DFT results

Q: What does r2SCAN+rVV10 give for a surface Ir atom (bonded to 9 Ir, and to W of the adsorbate; 0.3 Å above the adsorbate-free surface's top heavy atom) beside the adsorbed product of the step WF6 → WF5* + F* on clean Ir(111) (θ = 0.98 nm⁻²) (remark: the product may have lower forms)?
A: The smallest bonded Ir–Ir distance is 2.71 angstrom, the maximum Ir–Ir bond length is 2.90 angstrom and the Ir(surface)-W(adsorbate) bond distance is 2.39 angstrom.